Calculated properties

When YAgIn5 (space group P4/mmm) is calculated with r²SCAN, the permittivity at 633 nm (ε1) is -16 and the permittivity at 633 nm (ε2) is 23.

We ran r2SCAN+rVV10 on Ru2Te3Se (space group Pm) and found that its permittivity at 633 nm (ε1) is 7.8 and its permittivity at 633 nm (ε2) is 19.

We ran r²SCAN on Ag4CuMg5 (space group P4/mmm, tetragonal) and found that its permittivity at 633 nm (ε1) is -13 and its permittivity at 633 nm (ε2) is 21.

When PtNi6Ca3C2 (space group R-3m, rhombohedral) is calculated with r²SCAN, the permittivity at 633 nm (ε1) is -0.16 and the permittivity at 633 nm (ε2) is 19.

When Cu2NiAl (space group P4/mmm) is calculated with r²SCAN, the permittivity at 633 nm (ε1) is -4.2 and the permittivity at 633 nm (ε2) is 11.

When ZnCu2Zr3 (space group Fd-3m, cubic) is calculated with r²SCAN, the permittivity at 633 nm (ε1) is -7.1 and the permittivity at 633 nm (ε2) is 24.

We ran r²SCAN on CuPtHf2 (space group P21/m, monoclinic) and found that its permittivity at 633 nm (ε1) is -3.3 and its permittivity at 633 nm (ε2) is 20.

When AlPt2Zr2 (space group P4/mbm, tetragonal) is calculated with r²SCAN, the permittivity at 633 nm (ε1) is 0.00 and the permittivity at 633 nm (ε2) is 19.